DFT results

a regular Si-O bond near the interface of SiO2 on GaN(1-100), 1.3 Å into the amorphous SiO2 from interface 1, total charge 0, reaction: Si-O + HF → Si-F + H-O by HSE06 + transition-state theory with a kT/h prefactor (remark: one path at one site in one model; an end point may not be fully relaxed; not checked against measurements) → base-10 logarithm of the zero-point-corrected forward rate in s⁻¹ at 125 °C -8.0, base-10 logarithm of the zero-point-corrected forward rate in s⁻¹ at 400 °C 0.8, log10(k_rev/s⁻¹) with zero-point energy correction at 125 °C 4.5, log10(k_rev/s⁻¹) with zero-point energy correction at 400 °C 8.2
vacant O site near the junction of SiO₂ with the (001) surface of Si, 1.3 Å into the amorphous SiO2 from interface 1, total charge 0, reaction: Si-Si + HF → Si-F + H-Si by r²SCAN+rVV10 + transition-state theory with a kT/h prefactor (remark: one path at one site in one model; not checked against measurements) → base-10 logarithm of the zero-point-corrected forward rate in s⁻¹ at 125 °C -4.0, base-10 logarithm of the zero-point-corrected forward rate in s⁻¹ at 400 °C 3.2, log10(k_rev/s⁻¹) with zero-point energy correction at 125 °C -22.8, log10(k_rev/s⁻¹) with zero-point energy correction at 400 °C -8.0
regular Si-O bond near the interface of an orthorhombic Hf₀.₅Zr₀.₅O₂(100) film on amorphous SiO₂, 0.6 Å into the amorphous SiO2 from interface 1, total charge 0, reaction: among the atoms of Si-O + NH3, a step that breaks Hf-O, Hf-O and N-H and forms Hf-O and O-H by RPBE + transition-state theory with a kT/h prefactor (remark: one path at one site in one model; a more direct path may be much lower; not checked against measurements) → base-10 logarithm of the zero-point-corrected forward rate in s⁻¹ at 125 °C -21.5, base-10 logarithm of the zero-point-corrected forward rate in s⁻¹ at 400 °C -7.2, log10(k_rev/s⁻¹) with zero-point energy correction at 125 °C 10.1, log10(k_rev/s⁻¹) with zero-point energy correction at 400 °C 11.5
unsaturated As bond with As, Ga and In back-bonds, one each, near the interface of Al₂O₃ on As-terminated In₀.₅Ga₀.₅As(001), 1.4 Å into the In0.5Ga0.5As from interface 2, the lower As-terminated (001) face of In0.5Ga0.5As against Al2O3, total charge 0, reaction: among the atoms of As-H + HCl, a step that breaks As-H, As-H and Ga-As and forms As-As and H-H by r²SCAN + transition-state theory with a kT/h prefactor (remark: one path at one site in one model; a more direct path may be much lower; not checked against measurements) → base-10 logarithm of the zero-point-corrected forward rate in s⁻¹ at 125 °C -8.0, base-10 logarithm of the zero-point-corrected forward rate in s⁻¹ at 400 °C 0.7, log10(k_rev/s⁻¹) with zero-point energy correction at 125 °C 4.0, log10(k_rev/s⁻¹) with zero-point energy correction at 400 °C 7.9
near-interface Ge dangling bond with two O and one Ge back-bonds at GeO₂ on Ge(001) (model 2), 1.1 Å into the amorphous GeO2 from interface 1, total charge 0, reaction: Ge• + NH3 → Ge-NH2 + H by HISS + transition-state theory with a kT/h prefactor (remark: one path at one site in one model; the bonds that change differ from those named; the released atom ends up bonded, not free; a carrier stays in the bands, so the reacting atoms have another charge; not checked against measurements) → base-10 logarithm of the zero-point-corrected forward rate in s⁻¹ at 125 °C -5.7, base-10 logarithm of the zero-point-corrected forward rate in s⁻¹ at 400 °C 2.1, log10(k_rev/s⁻¹) with zero-point energy correction at 125 °C 0.1, log10(k_rev/s⁻¹) with zero-point energy correction at 400 °C 5.6
near-interface trivalent germanium (two Ge back bonds, one O back bond), Al₂O₃ on Ge(001), 0.3 Å into the Ge from interface 2, the lower (001) face of Ge against Al2O3, total charge 0, reaction: Ge-H → H in one of that atom's back bonds by HSE06 + transition-state theory with a kT/h prefactor (remark: one path at one site in one model; the bonds that change differ from those named; not checked against measurements) → base-10 logarithm of the zero-point-corrected forward rate in s⁻¹ at 125 °C 0.1, base-10 logarithm of the zero-point-corrected forward rate in s⁻¹ at 400 °C 5.5
Si dangling bond backed by two C and one O near the interface of SiO₂ on the (001) face of 3C-SiC, 0.7 Å into the 3C-SiC from interface 1, total charge 0, reaction: Si• + H2 → Si-H + H by HSE06 + transition-state theory with a kT/h prefactor (remark: one path at one site in one model; this method missed its lab check) → base-10 logarithm of the zero-point-corrected forward rate in s⁻¹ at 125 °C 5.5, base-10 logarithm of the zero-point-corrected forward rate in s⁻¹ at 400 °C 8.7
regular Al-O bond near the a-Al₂O₃/a-SiO₂ interface, 0.6 Å into the amorphous Al2O3 from interface 1, total charge 0, reaction: among the atoms of Al-O + HF, a step that breaks Al-O, Al-O, Al-F and O-H and forms Al-F, Al-F, O-H and O-H by r²SCAN+rVV10 + transition-state theory with a kT/h prefactor (remark: one path at one site in one model; a more direct path may be much lower; not checked against measurements) → base-10 logarithm of the zero-point-corrected forward rate in s⁻¹ at 125 °C -20.1, base-10 logarithm of the zero-point-corrected forward rate in s⁻¹ at 400 °C -6.4, log10(k_rev/s⁻¹) with zero-point energy correction at 125 °C -14.6, log10(k_rev/s⁻¹) with zero-point energy correction at 400 °C -3.1
Ge DB backed by three Ge atoms near the Ge(001)/SiO₂ interface, 1.1 Å into the Ge from interface 2, total charge 0, reaction: Ge-H → bare Ge + H in a nearby bond by HISS + transition-state theory with a kT/h prefactor (remark: one path at one site in one model; not checked against measurements) → base-10 logarithm of the zero-point-corrected forward rate in s⁻¹ at 125 °C -15.3, base-10 logarithm of the zero-point-corrected forward rate in s⁻¹ at 400 °C -3.6
a regular Zr-O bond near the interface of amorphous ZrO2 on amorphous Al2O3, 1.3 Å into the amorphous ZrO2 from interface 1, total charge 0, reaction: Zr-O + H2 → Zr-H + H-O by HISS + transition-state theory with a kT/h prefactor (remark: one path at one site in one model; an end point may not be fully relaxed; more than one step, with one saddle converged; not checked against measurements) → base-10 logarithm of the zero-point-corrected forward rate in s⁻¹ at 125 °C 8.1, base-10 logarithm of the zero-point-corrected forward rate in s⁻¹ at 400 °C 10.3
V_O near the orthorhombic Hf₀.₅Zr₀.₅O₂(100)/amorphous Al₂O₃ interface, 2.3 Å into the amorphous Al2O3 from interface 1, total charge +1, reaction: H in the O vacancy → the vacancy + H on a nearby anion by HSE06 + transition-state theory with a kT/h prefactor (remark: one path at one site in one model; not checked against measurements) → base-10 logarithm of the zero-point-corrected forward rate in s⁻¹ at 125 °C -29.2, base-10 logarithm of the zero-point-corrected forward rate in s⁻¹ at 400 °C -11.8
ordinary Si-O bond near the interface of HfSiO₄ with Si(001), 0.1 Å into the Si from interface 1, the upper (001) face of Si against HfSiO4, total charge 0, reaction: among the atoms of Si-O + H2O, a step that breaks O-H and forms Si-O and O-H by HSE06 + transition-state theory with a kT/h prefactor (remark: one path at one site in one model; a more direct path may be much lower; not checked against measurements) → base-10 logarithm of the zero-point-corrected forward rate in s⁻¹ at 125 °C -7.5, base-10 logarithm of the zero-point-corrected forward rate in s⁻¹ at 400 °C 1.1, log10(k_rev/s⁻¹) with zero-point energy correction at 125 °C 7.0, log10(k_rev/s⁻¹) with zero-point energy correction at 400 °C 9.7
normal Hf-O bond near the interface of a-HfO₂ on a MoS₂ monolayer, 1.6 Å into the amorphous HfO2 from interface 1, total charge 0, reaction: Hf-O + H2 → Hf-H + H-O by HSE06+D3(BJ) + transition-state theory with a kT/h prefactor (remark: one path at one site in one model; not checked against measurements) → base-10 logarithm of the zero-point-corrected forward rate in s⁻¹ at 125 °C 7.3, base-10 logarithm of the zero-point-corrected forward rate in s⁻¹ at 400 °C 9.9, log10(k_rev/s⁻¹) with zero-point energy correction at 125 °C 10.9, log10(k_rev/s⁻¹) with zero-point energy correction at 400 °C 12.0
SiO2 on Si0.75Ge0.25(001) strained to Si, Si dangling bond (backed by two Si and one Ge, a centre of the Pb family) near the interface, 0.9 Å into the Si0.75Ge0.25 from interface 1, total charge 0, reaction: Si-H + NH3 → Si-NH2 + H2 by r²SCAN + transition-state theory with a kT/h prefactor (remark: one path at one site in one model; not checked against measurements) → base-10 logarithm of the zero-point-corrected forward rate in s⁻¹ at 125 °C -4.2, base-10 logarithm of the zero-point-corrected forward rate in s⁻¹ at 400 °C 3.0, log10(k_rev/s⁻¹) with zero-point energy correction at 125 °C -4.4, log10(k_rev/s⁻¹) with zero-point energy correction at 400 °C 2.9
an N dangling bond (backed by three Ga) near the interface of SiO2 on the polar faces of Al0.25Ga0.75N, 0.9 Å into the Al0.25Ga0.75N from interface 2, the N face, (000-1), of Al0.25Ga0.75N against SiO2, total charge 0, reaction: N-H + H′2 → N-H′ + HH′ by HSE06 + transition-state theory with a kT/h prefactor (remark: one path at one site in one model; not checked against measurements) → base-10 logarithm of the zero-point-corrected forward rate in s⁻¹ at 125 °C -19.1, base-10 logarithm of the zero-point-corrected forward rate in s⁻¹ at 400 °C -5.8, log10(k_rev/s⁻¹) with zero-point energy correction at 125 °C -19.1, log10(k_rev/s⁻¹) with zero-point energy correction at 400 °C -5.8
O vacancy near the amorphous HfO₂/amorphous SiO₂ interface, 2.0 Å into the amorphous HfO2 from interface 2, total charge +1, reaction: H in the O vacancy → the vacancy + H on a nearby anion by r²SCAN + transition-state theory with a kT/h prefactor (remark: one path at one site in one model; not checked against measurements) → base-10 logarithm of the zero-point-corrected forward rate in s⁻¹ at 125 °C -27.9, base-10 logarithm of the zero-point-corrected forward rate in s⁻¹ at 400 °C -11.0, log10(k_rev/s⁻¹) with zero-point energy correction at 125 °C 5.3, log10(k_rev/s⁻¹) with zero-point energy correction at 400 °C 8.7
an As dangling bond (backed by two Ga and one Al) near the interface of Al2O3 on As-terminated GaAs(001), 1.0 Å into the GaAs from interface 2, the lower As-terminated (001) face of GaAs against Al2O3, total charge 0, reaction: As• + NH3 → As-NH2 + H by RPBE + transition-state theory with a kT/h prefactor (remark: one path at one site in one model; the released atom ends up bonded, not free; not checked against measurements) → base-10 logarithm of the zero-point-corrected forward rate in s⁻¹ at 125 °C -3.2, base-10 logarithm of the zero-point-corrected forward rate in s⁻¹ at 400 °C 3.6